{"compound": "indium gallium oxide (amorphous, 3 In per 1 Ga)", "system": "In atom (bonded to 5 O; to 6 O without the defect; 3.43 Å from the defect) at an O vacancy with one H 3.2 Å away (charge -1; as H on metal; the missing O was bonded to 4 In; the metals nearest to the vacant site are In at 1.8 Å, In at 1.8 Å, In at 2.4 Å, In at 3.8 Å and In at 3.8 Å)", "method": "r2SCAN", "remark": "not checked against measurements; a learned potential made the glass; metals trap two of the electrons, and in HSE06 such forms are almost never as stable as charge +1; without the cell's charged background, about 0.2 eV higher per unit of positive charge; with the core hole its sign may differ", "initial-state ΔBE(In 1s) vs. the In mean in the defect-free film [eV]": -0.31, "ΔEB(In 1s, initial state) with respect to the same site in the defect-free cell [eV]": -0.71}
{"compound": "a-InGaZnO (In:Ga:Zn = 2:1:1)", "system": "In atom (bonded to 6 O; 3.63 Å from the defect) at interstitial H (charge -1; as a hydroxyl; nearest metals Ga at 2.4 Å, In at 2.5 Å, Ga at 2.7 Å, Zn at 2.7 Å and In at 2.7 Å)", "method": "r2SCAN", "remark": "not checked against measurements; a learned potential made the glass; metals trap two of the electrons, and in HSE06 such forms are almost never as stable as charge +1; includes a lasting rearrangement of the glass; without the cell's charged background, about 0.2 eV higher per unit of positive charge; with the core hole its sign may differ", "initial-state ΔBE(In 1s) vs. the In mean in the defect-free film [eV]": 0.20, "ΔEB(In 1s, initial state) with respect to the same site in the defect-free cell [eV]": -0.03}
{"compound": "indium gallium oxide (amorphous, 2 In per 1 Ga)", "system": "In atom (bonded to 5 O; 3.57 Å from the defect) at an O vacancy holding two H (charge +2; as one H on metal and a hydroxyl; the missing O was bonded to 2 In and 1 Ga; nearest metals Ga at 1.9 Å, In at 2.2 Å, In at 2.2 Å, In at 3.4 Å and In at 3.7 Å)", "method": "r2SCAN", "remark": "not checked against measurements; a learned potential made the glass; without the cell's charged background, about 0.2 eV higher per unit of positive charge; with the core hole its sign may differ", "initial-state ΔBE(In 1s) vs. the In mean in the defect-free film [eV]": 0.59, "ΔEB(In 1s, initial state) with respect to the same site in the defect-free cell [eV]": 0.03}
{"compound": "reduced-density amorphous InGaZnO4 (ρ = 5.24 g cm⁻³)", "system": "In atom (bonded to 5 O; 3.14 Å from the defect) at an O vacancy with one H 2.1 Å away (charge -1; as H on metal; the missing O was bonded to 2 Ga and 1 Zn; the metals nearest to the vacant site are Ga at 1.4 Å, Ga at 1.4 Å, Zn at 1.9 Å, Ga at 3.8 Å and In at 3.8 Å)", "method": "r2SCAN", "remark": "not checked against measurements; a learned potential made the glass; metals trap two of the electrons, and in HSE06 such forms are almost never as stable as charge +1; without the cell's charged background, about 0.2 eV higher per unit of positive charge; with the core hole its sign may differ", "initial-state ΔBE(In 1s) vs. the In mean in the defect-free film [eV]": 0.22, "ΔEB(In 1s, initial state) with respect to the same site in the defect-free cell [eV]": 0.02}
{"compound": "amorphous-phase In2O3", "system": "In atom (bonded to 6 O; 3.85 Å from the defect) at an O vacancy holding one H (charge +1; as H on metal; the missing O was bonded to 4 In; nearest metals In at 1.9 Å, In at 2.2 Å, In at 2.2 Å, In at 2.7 Å and In at 3.4 Å)", "method": "r2SCAN", "remark": "not checked against measurements; a learned potential made the glass; without the cell's charged background, about 0.2 eV higher per unit of positive charge; with the core hole its sign may differ", "initial-state ΔBE(In 1s) vs. the In mean in the defect-free film [eV]": -0.15, "ΔEB(In 1s, initial state) with respect to the same site in the defect-free cell [eV]": -0.28}
{"compound": "amorphous In-Zn oxide (In:Zn = 2:1)", "system": "In atom (bonded to 5 O and 1 H; to 6 O without the defect; 1.95 Å from the defect) at an O vacancy holding one H (charge +1; as H on metal; the missing O was bonded to 3 In; nearest metals In at 2.1 Å, In at 2.2 Å, In at 2.5 Å, Zn at 3.1 Å and Zn at 3.1 Å)", "method": "r2SCAN", "remark": "not checked against measurements; a learned potential made the glass; without the cell's charged background, about 0.2 eV higher per unit of positive charge; with the core hole its sign may differ", "initial-state ΔBE(In 1s) vs. the In mean in the defect-free film [eV]": 0.76, "ΔEB(In 1s, initial state) with respect to the same site in the defect-free cell [eV]": 0.45}
{"compound": "indium zinc oxide (amorphous, 1 In per 1 Zn)", "system": "In atom (bonded to 5 O; 3.02 Å from the defect) at interstitial H (charge +1; as a hydroxyl; nearest metals Zn at 2.5 Å, Zn at 2.5 Å, In at 2.7 Å, In at 3.0 Å and In at 3.0 Å)", "method": "r2SCAN", "remark": "not checked against measurements; a learned potential made the glass; without the cell's charged background, about 0.2 eV higher per unit of positive charge; with the core hole its sign may differ", "initial-state ΔBE(In 1s) vs. the In mean in the defect-free film [eV]": 0.01, "ΔEB(In 1s, initial state) with respect to the same site in the defect-free cell [eV]": 0.10}
{"compound": "amorphous In-Ga-Zn oxide (In:Ga:Zn = 5:1:3)", "system": "In atom (bonded to 5 O; 3.82 Å from the defect) at an O vacancy holding two H (charge +2; as one H on metal and a hydroxyl; the missing O was bonded to 2 In and 2 Zn; nearest metals In at 1.9 Å, Zn at 2.1 Å, Zn at 2.2 Å, In at 2.6 Å and Zn at 3.7 Å)", "method": "r2SCAN", "remark": "not checked against measurements; a learned potential made the glass; without the cell's charged background, about 0.2 eV higher per unit of positive charge; with the core hole its sign may differ", "initial-state ΔBE(In 1s) vs. the In mean in the defect-free film [eV]": 0.07, "ΔEB(In 1s, initial state) with respect to the same site in the defect-free cell [eV]": -0.01}
{"compound": "a-InGaZnO (In:Ga:Zn = 2:1:3)", "system": "In atom (with a share of the trapped electrons; neighbours O at 2.23, 2.31 and 2.32 Å; nearest metal Zn at 3.07 Å; 4.09 Å from the defect) at interstitial H (charge -1; as a hydroxyl; nearest metals Zn at 2.3 Å, In at 2.5 Å, Zn at 2.6 Å, In at 2.8 Å and In at 2.8 Å)", "method": "r2SCAN", "remark": "not checked against measurements; a learned potential made the glass; it may ionize in a larger cell; metals trap two of the electrons, and in HSE06 such forms are almost never as stable as charge +1; without the cell's charged background, about 0.2 eV higher per unit of positive charge; with the core hole its sign may differ", "initial-state ΔBE(In 1s) vs. the In mean in the defect-free film [eV]": 0.51, "ΔEB(In 1s, initial state) with respect to the same site in the defect-free cell [eV]": 0.06}
{"compound": "a-InGaZnO (In:Ga:Zn = 2:3:1)", "system": "In atom (bonded to 7 O; 2.60 Å from the defect) at interstitial H (charge -1; as a hydroxyl; nearest metals Zn at 2.2 Å, In at 2.4 Å, In at 2.6 Å, In at 2.8 Å and Ga at 3.3 Å)", "method": "r2SCAN", "remark": "not checked against measurements; a learned potential made the glass; metals trap two of the electrons, and in HSE06 such forms are almost never as stable as charge +1; without the cell's charged background, about 0.2 eV higher per unit of positive charge; with the core hole its sign may differ", "initial-state ΔBE(In 1s) vs. the In mean in the defect-free film [eV]": -0.21, "ΔEB(In 1s, initial state) with respect to the same site in the defect-free cell [eV]": -0.11}
{"compound": "a-InGaZnO (In:Ga:Zn = 10:1:1)", "system": "In atom (bonded to 6 O; 2.65 Å from the defect) at two interstitial H from a split H2 (charge 0; as one H on metal and a hydroxyl; the metals nearest to either H are In at 1.9 Å, In at 2.0 Å, In at 2.5 Å, In at 2.6 Å and In at 2.7 Å)", "method": "r2SCAN", "remark": "not checked against measurements; a learned potential made the glass; with the core hole its sign may differ", "initial-state ΔBE(In 1s) vs. the In mean in the defect-free film [eV]": 0.38, "ΔEB(In 1s, initial state) with respect to the same site in the defect-free cell [eV]": 0.47}
{"compound": "amorphous In-Ga oxide (In:Ga = 1:1)", "system": "In atom (bonded to 5 O; 3.31 Å from the defect) at an O vacancy with one H 3.7 Å away (charge -1; as H on metal; the missing O was bonded to 1 In and 2 Ga; the metals nearest to the vacant site are In at 1.5 Å, In at 2.0 Å, In at 2.4 Å, In at 3.3 Å and Ga at 3.3 Å)", "method": "r2SCAN", "remark": "not checked against measurements; a learned potential made the glass; it may ionize in a larger cell; metals trap two of the electrons, and in HSE06 such forms are almost never as stable as charge +1; without the cell's charged background, about 0.2 eV higher per unit of positive charge; with the core hole its sign may differ", "initial-state ΔBE(In 1s) vs. the In mean in the defect-free film [eV]": 0.10, "ΔEB(In 1s, initial state) with respect to the same site in the defect-free cell [eV]": 0.05}
{"compound": "amorphous In-Zn oxide (In:Zn = 1:2)", "system": "In atom (neighbours O at 2.14, 2.16, 2.20, 2.23 and 2.25 Å; H at 1.90 Å; nearest metal Zn at 3.00 Å; 1.9 Å from the defect) at an O vacancy holding one H (charge +1; as H on metal; the missing O was bonded to 2 In and 2 Zn; nearest metals Zn at 1.9 Å, In at 2.0 Å, Zn at 2.3 Å, In at 2.4 Å and Zn at 3.3 Å)", "method": "r2SCAN", "remark": "not checked against measurements; a learned potential made the glass; without the cell's charged background, about 0.2 eV higher per unit of positive charge; with the core hole its sign may differ", "initial-state ΔBE(In 1s) vs. the In mean in the defect-free film [eV]": -0.19, "ΔEB(In 1s, initial state) with respect to the same site in the defect-free cell [eV]": 0.14}
{"compound": "amorphous In-Zn oxide (In:Zn = 5:1)", "system": "In atom (bonded to 6 O; 3.32 Å from the defect) at interstitial H (charge +1; as a hydroxyl; nearest metals In at 2.6 Å, In at 2.6 Å, In at 2.6 Å, In at 2.8 Å and Zn at 2.8 Å)", "method": "r2SCAN", "remark": "not checked against measurements; a learned potential made the glass; includes a lasting rearrangement of the glass; without the cell's charged background, about 0.2 eV higher per unit of positive charge; with the core hole its sign may differ", "initial-state ΔBE(In 1s) vs. the In mean in the defect-free film [eV]": 0.38, "ΔEB(In 1s, initial state) with respect to the same site in the defect-free cell [eV]": -0.19}
{"compound": "a-InGaZnO (In:Ga:Zn = 3:2:1)", "system": "In atom (bonded to 5 O; to 6 O without the defect; 2.37 Å from the defect) at an O vacancy (charge +2; the missing O was bonded to 3 In and 1 Ga; nearest metals In at 2.3 Å, In at 2.4 Å, Ga at 2.4 Å, In at 2.5 Å and Ga at 3.7 Å)", "method": "r2SCAN", "remark": "not checked against measurements; a learned potential made the glass; without the cell's charged background, about 0.2 eV higher per unit of positive charge; with the core hole its sign may differ", "initial-state ΔBE(In 1s) vs. the In mean in the defect-free film [eV]": 0.36, "ΔEB(In 1s, initial state) with respect to the same site in the defect-free cell [eV]": 0.57}
{"compound": "a-InGaZnO (In:Ga:Zn = 4:1:1)", "system": "In atom (bonded to 6 O; to 5 O without the defect; 3.92 Å from the defect) at an O vacancy (charge 0; the missing O was bonded to 4 In; nearest metals In at 1.9 Å, In at 2.2 Å, In at 2.3 Å, In at 2.7 Å and In at 3.9 Å)", "method": "r2SCAN", "remark": "not checked against measurements; a learned potential made the glass; with the core hole its sign may differ", "initial-state ΔBE(In 1s) vs. the In mean in the defect-free film [eV]": 0.10, "ΔEB(In 1s, initial state) with respect to the same site in the defect-free cell [eV]": 0.00}
{"compound": "amorphous In-Ga-Zn oxide (In:Ga:Zn = 3:1:1)", "system": "In atom (bonded to 6 O; 2.99 Å from the defect) at interstitial H (charge -1; as a hydroxyl; nearest metals Ga at 2.4 Å, Ga at 2.4 Å, In at 3.0 Å, In at 3.0 Å and Zn at 3.3 Å)", "method": "r2SCAN", "remark": "not checked against measurements; a learned potential made the glass; metals trap two of the electrons, and in HSE06 such forms are almost never as stable as charge +1; includes a lasting rearrangement of the glass; without the cell's charged background, about 0.2 eV higher per unit of positive charge; with the core hole its sign may differ", "initial-state ΔBE(In 1s) vs. the In mean in the defect-free film [eV]": -0.07, "ΔEB(In 1s, initial state) with respect to the same site in the defect-free cell [eV]": -0.13}
{"compound": "indium gallium oxide (amorphous, 1 In per 5 Ga)", "system": "In atom (bonded to 5 O; 3.67 Å from the defect) at an O vacancy (charge 0; the missing O was bonded to 1 In and 2 Ga; nearest metals Ga at 1.4 Å, In at 1.7 Å, Ga at 2.6 Å, Ga at 3.5 Å and Ga at 3.5 Å)", "method": "r2SCAN", "remark": "not checked against measurements; a learned potential made the glass; includes a lasting rearrangement of the glass; with the core hole its sign may differ", "initial-state ΔBE(In 1s) vs. the In mean in the defect-free film [eV]": -0.03, "ΔEB(In 1s, initial state) with respect to the same site in the defect-free cell [eV]": -0.35}
{"compound": "a-InGaZnO (In:Ga:Zn = 3:1:2)", "system": "In atom (bonded to 6 O; 3.79 Å from the defect) at interstitial H (charge -1; as H on metal; nearest metals Zn at 1.7 Å, In at 1.8 Å, In at 2.8 Å, In at 2.8 Å and Ga at 3.4 Å)", "method": "r2SCAN", "remark": "not checked against measurements; a learned potential made the glass; usually not the lowest form at this charge; without the cell's charged background, about 0.2 eV higher per unit of positive charge; with the core hole its sign may differ", "initial-state ΔBE(In 1s) vs. the In mean in the defect-free film [eV]": -0.30, "ΔEB(In 1s, initial state) with respect to the same site in the defect-free cell [eV]": 0.06}
{"compound": "amorphous In-Zn oxide (In:Zn = 1:3)", "system": "In atom (bonded to 5 O; 3.36 Å from the defect) at an O vacancy (charge +2; the missing O was bonded to 2 In and 2 Zn; nearest metals Zn at 2.3 Å, Zn at 2.4 Å, In at 2.5 Å, In at 2.6 Å and Zn at 2.9 Å)", "method": "r2SCAN", "remark": "not checked against measurements; a learned potential made the glass; without the cell's charged background, about 0.2 eV higher per unit of positive charge; with the core hole its sign may differ", "initial-state ΔBE(In 1s) vs. the In mean in the defect-free film [eV]": 0.03, "ΔEB(In 1s, initial state) with respect to the same site in the defect-free cell [eV]": 0.05}
{"compound": "amorphous In-Ga-Zn oxide (In:Ga:Zn = 5:1:6)", "system": "In atom (bonded to 6 O; 2.67 Å from the defect) at interstitial H (charge +1; as a hydroxyl; nearest metals In at 2.4 Å, Zn at 2.5 Å, In at 2.6 Å, In at 2.7 Å and In at 3.0 Å)", "method": "r2SCAN", "remark": "not checked against measurements; a learned potential made the glass; without the cell's charged background, about 0.2 eV higher per unit of positive charge; with the core hole its sign may differ", "initial-state ΔBE(In 1s) vs. the In mean in the defect-free film [eV]": 0.18, "ΔEB(In 1s, initial state) with respect to the same site in the defect-free cell [eV]": 0.17}
{"compound": "a-InGaZnO (In:Ga:Zn = 2:1:2)", "system": "In atom (bonded to 5 O; 3.10 Å from the defect) at an O vacancy (charge +2; the missing O was bonded to 1 In, 1 Ga and 1 Zn; nearest metals Zn at 2.7 Å, Zn at 2.7 Å, Ga at 2.8 Å, In at 3.1 Å and Ga at 3.6 Å)", "method": "r2SCAN", "remark": "not checked against measurements; a learned potential made the glass; includes a lasting rearrangement of the glass; without the cell's charged background, about 0.2 eV higher per unit of positive charge; with the core hole its sign may differ", "initial-state ΔBE(In 1s) vs. the In mean in the defect-free film [eV]": 0.46, "ΔEB(In 1s, initial state) with respect to the same site in the defect-free cell [eV]": 0.01}